Computed values

Au2Zn3 (space group P-3m1)
functional: r²SCAN
L* (CIELAB colour): 84
CIE 1976 a* coordinate: -1
CIE 1976 b* coordinate: 1
chroma (C*ab): 2

BeSe2Zn (space group P3m1)
functional: r²SCAN shifted to the HSE06 gap
long-wavelength index of refraction: 2.39
ε_inf: 5.74
real part of the complex refractive index at 589 nm: 2.50
static electronic birefringence: 0.056
optical birefringence at 589 nm: 0.066
Abbe number Vd: 19

BiNa3Pu2Se6 (space group C2/m)
functional: r²SCAN+rVV10
average volume per atom: 26.4 Å³ per atom

Ga3GeSc4 (space group Pmm2)
functional: r²SCAN
net magnetic moment μ: 0.06 μ_B/atom

AlPt6V (space group P4/mmm)
functional: r²SCAN
remark: metallic, and in good metals electrons carry most of the heat
Pugh's ratio B/G: 2.47
longitudinal acoustic velocity: 4.70 km/s
shear-wave speed cs: 2.41 km/s
mean sound speed: 2.70 km/s
θ_Debye: 327 K
minimal lattice thermal conductivity (k_min): 0.88 W/m-K

Cu3ScSe3 (space group R-3)
functional: r²SCAN
Pugh's ratio B/G: 2.14
longitudinal acoustic velocity: 4.35 km/s
shear-wave speed cs: 2.34 km/s
mean sound speed: 2.61 km/s
θ_Debye: 294 K
minimal lattice thermal conductivity (k_min): 0.72 W/m-K

B4O8Pu (space group C2/c)
functional: r²SCAN
net magnetic moment μ: 0.31 μ_B/atom

TmIrSn (space group P-62m)
functional: r²SCAN
Sn 5p electron count per atom (filled states): 2.8
band center ε_5p − EF of occupied Sn states: -3.28 eV

BaO6TeU (space group P-31c)
functional: r²SCAN
Te 5s electron count per atom (filled states): 1.7
occupied Te 5s band centre relative to the VBM: -7.80 eV
Te 5p electron count per atom (filled states): 1.6
occupied Te 5p band centre relative to the VBM: -5.29 eV
O 2p electron count per atom (filled states): 4.8
occupied O 2p band centre relative to the VBM: -2.77 eV

Sr2BiF8 (space group Immm)
functional: r²SCAN
reflectance at a wavelength of 450 nm: 5 %
reflectance at a wavelength of 550 nm: 6 %
reflectance at a wavelength of 633 nm: 6 %
reflectance at a wavelength of 650 nm: 8 %

SrGeF6 (space group Fm-3m)
functional: HSE
computed band gap: 8.69 eV

Ag4BaSe3 (space group Cmcm)
functional: r²SCAN
average volume per atom: 24.2 Å³ per atom

Cl8Li2NpSr (space group P2/m), Mössbauer hyperfine parameters of 237Np
functional: r²SCAN
Np isomer shift relative to NpAl2: -4 mm/s

GaSeY2 (space group R-3m)
functional: r²SCAN
average Bader volume of Y: 16.8 Å^3
average Bader volume of Ga: 34.3 Å^3
average Bader volume of Se: 31.4 Å^3

Ag2AlZn4 (space group R-3m)
functional: r²SCAN
average Bader volume of Ag: 17.8 Å^3
average Bader volume of Zn: 15.4 Å^3
average Bader volume of Al: 13.7 Å^3

O9Sb2Sr4 (space group P21/c)
functional: r²SCAN
energy above hull (E_hull): 11 meV atom⁻¹
E_coh per atom: 5.05 eV per atom
crystallographic density Dx: 5.69 g/cm³
E_form (SOC): -2.521 eV per atom